{"formula": "SbOCl2Br", "sg": "C2/m", "xc": "HSE06+D3(BJ)", "lowest Γ-point phonon frequency excluding acoustic modes (imaginary reported as negative) [cm⁻¹]": 39.16}
{"formula": "ordered Ba0.75Sr0.25", "sg": "Fm-3m", "xc": "AM05", "cell volume per atom [Å^3/atom]": 59}
{"formula": "MgCd2P2", "sg": "P-3m1", "xc": "HSE06", "remark": "doubtful: it includes the strain energy of another functional's geometry", "enthalpy of formation [eV atom⁻¹]": -0.3}
{"formula": "zinc-blende beryllium sulphide", "sg": "F-43m", "xc": "AFQMC", "cell volume per atom [Å^3/atom]": 14}
{"formula": "Sc2In2GaN5", "sg": "R3m", "xc": "HSE06", "remark": "doubtful", "m_e* [m_0]": 0.22}
{"formula": "LiIrS2", "sg": "P63/mmc", "xc": "DD-r2SCANH", "computed direct gap E_g,dir [eV]": 1.781}
{"formula": "BeAg2SiTe4", "sg": "I-4", "xc": "r2SCAN", "computed direct gap E_g,dir [eV]": 1.393}
{"formula": "CdInAsS", "sg": "R3m", "case": "-0.75% uniaxial strain along [0001]", "xc": "WC", "remark": "doubtful: the gap is so narrow that the bands may be crossed or inverted", "computed electronic band gap [eV]": 0.0}
{"formula": "YScLu4Ta2O14", "sg": "C2/m", "xc": "PBEsol", "remark": "doubtful: the cell and its end members may not have kept one structure", "mixing energy relative to YLu2TaO7 and ScLu2TaO7 in the Cmcm structure [meV atom⁻¹]": -3.263}
{"formula": "ordered Mg0.8Zn0.2Se", "sg": "R3m", "xc": "PBEsol", "bulk modulus B [GPa]": 51}
{"formula": "HgGaI", "sg": "P3m1", "xc": "r2SCAN+rVV10", "N(E) within ~0.2 eV of E_F [states/eV per atom]": 0.027, "shear modulus (VRH average) [GPa]": 9.02, "polycrystalline Young's modulus (Hill) [GPa]": 23.34, "elastic constant C11 [GPa]": 34.06, "elastic constant C12 [GPa]": 12.71, "elastic constant C13 [GPa]": 14.76}
{"formula": "ZnCdHg2S4", "sg": "I-4", "xc": "HSE06", "enthalpy of formation [eV atom⁻¹]": -0.6}
{"formula": "In2AlGaB2N6", "sg": "P1", "case": "external pressure of 3 GPa", "xc": "MACE-MPA-0 (machine-learned potential)", "cell volume per atom [Å^3/atom]": 11}
{"formula": "strontium peroxide (SrO2)", "sg": "Cmcm", "case": "biaxially strained by +2% in the (001) plane, cell otherwise fixed", "xc": "HSE06", "computed electronic band gap [eV]": 4.3}
{"formula": "NiWS4", "sg": "P2/c", "xc": "r2SCAN", "lowest Γ-point phonon frequency excluding acoustic modes (imaginary reported as negative) [cm⁻¹]": -59.09}
{"formula": "LiMgHgAs", "sg": "F-43m", "xc": "WC", "lowest Γ-point phonon frequency excluding acoustic modes (imaginary reported as negative) [cm⁻¹]": 78.29}
{"formula": "PtAu2Cu4", "sg": "I4/mmm", "xc": "MACE-MPA-0 (machine-learned potential)", "remark": "without LO-TO splitting", "highest Γ-point phonon frequency [cm⁻¹]": 217}
{"formula": "ScZrSnN", "sg": "P-6m2", "xc": "rSCAN", "cell volume per atom [Å^3/atom]": 17}
{"formula": "Sr3CaAu2Sb2", "sg": "P-4m2", "xc": "PBEsol", "remark": "doubtful", "m_e* [m_0]": 0.13}
{"formula": "TiCoAl", "sg": "I4mm", "case": "-1.5% uniaxial strain along [001]", "xc": "LDA", "N(E) within ~0.2 eV of E_F [states/eV per atom]": 0.905, "Fermi velocity averaged over the Fermi surface [10⁵ m/s]": 2.339, "strain energy [meV atom⁻¹]": 1.170, "uniaxial stress (+ tensile, − compressive) [GPa]": -1.606}
{"formula": "Cu2GaAl2", "sg": "P-3m1", "xc": "PBEsol", "cell volume per atom [Å^3/atom]": 15}
{"formula": "Rb2K2SeS", "sg": "Pmn21", "case": "-1% biaxial strain in the (010) plane", "xc": "PBEsol", "total (electronic + ionic) dielectric constant": 9}
{"formula": "Cd3MgS2Te2", "sg": "R3m", "xc": "PBEsol", "remark": "without LO-TO splitting", "highest Γ-point phonon frequency [cm⁻¹]": 358}
{"formula": "Ti2VC3", "sg": "Immm", "xc": "LDA", "N(E) within ~0.2 eV of E_F [states/eV per atom]": 0.330}